Simulation summary

We ran DD-RSH-CAM on ScAl₆GaN₈ in P3m1, trigonal (uniaxial [0001] strain of +1.2%) and found that its computed E_gap is 4.71 eV.
We ran r2SCAN meta-GGA on LaYIr₂Zn in Pmmn, orthorhombic (under an applied pressure of 4.5 GPa) and found that its computed E_gap is 0.00 eV.
We ran PBEsol+DMFT on Fe₅CoNi₆ in Immm, orthorhombic and found that its computed E_gap is 0.00 eV.
When CaCdV₂O₇ in C2, monoclinic is calculated with HSE06 hybrid DFT, the computed E_gap is 4.61 eV.
We ran HSEsol on MgPt₂Ni in P4/mmm, tetragonal (ferromagnetic order) and found that its computed E_gap is 0.00 eV.
We ran HSE06 hybrid DFT on Tl₄AsP₃S₈Se₈ in C2, monoclinic and found that its computed E_gap is 1.78 eV.
When Sn₂CdZnSe₄ in I4̄2m, tetragonal is calculated with GLLB-SC, the computed E_gap is 0.72 eV.
When Nb4Co5Ni3 in Pm is calculated with DFT-LDA, the computed E_gap is 0.00 eV.
When WMo₃S₆Se₂ in Imm2, orthorhombic (under an applied pressure of 2 GPa) is calculated with r²SCAN+D3(BJ), the computed E_gap is 0.79 eV.
We ran GW (G0W0@r²SCAN) on LaScAl₂O₆ in P3̄m1, trigonal and found that its computed E_gap is 5.54 eV.
We ran HSE06 hybrid DFT on Sn₄Zr₄CN in C2/m, monoclinic and found that its computed E_gap is 0.00 eV.
We ran PBE0 on K₂PdS₂ in Cmc2₁, orthorhombic and found that its computed E_gap is 3.03 eV.
When C₁₄H₁₂N₂O₄ in P1̄, triclinic is calculated with HSEsol, the computed E_gap is 3.99 eV.
We ran r²SCANh on AgAuCl₄ in C2/m, monoclinic (uniaxial [001] strain of +4.5%) and found that its computed E_gap is 1.49 eV.
When BaPbNCl in Pmm2, orthorhombic is calculated with HSE06 hybrid DFT, the computed E_gap is 0.00 eV.
When CdSn2O2I2 in C2/m (on the lattice of CdSn2O2Br2) is calculated with DD-r²SCANH, the computed E_gap is 2.20 eV.
When AcMnTeO₆ in P3̄1m, trigonal is calculated with HSE06 hybrid DFT (remark: not the ground state), the computed E_gap is 0.00 eV.
We ran LAK on Cs₃RbSe₂ in Ibam, orthorhombic and found that its computed E_gap is 1.96 eV.
When α-PbO in P4/nmm, tetragonal (uniaxial [110] strain of +1%) is calculated with PBE0-1/3, the computed E_gap is 3.05 eV. In experiments on unstrained PbO (α-PbO litharge, tetragonal, P4/nmm), the band gap is 1.92 eV.
When C₈H₆S₂ in P2₁/c, monoclinic (uniaxial [001] strain of -0.75%) is calculated with HSE06+D3, the computed E_gap is 3.51 eV.
We ran optPBE-vdW on CdHg₄SeTe₄ in Imm2, orthorhombic (under biaxial strain of -2% in the (001) plane) and found that its computed E_gap is 0.00 eV.
We ran HSE06 hybrid DFT on Hg₂MgO₃ in Cmc2₁, orthorhombic and found that its computed E_gap is 0.87 eV.
When FePt6Ni in P4/mmm is calculated with SCAN+rVV10, the computed E_gap is 0.00 eV.
When PtTa₂Te₆ in C2/m, monoclinic is calculated with HSE06+D3(BJ), the computed E_gap is 0.00 eV.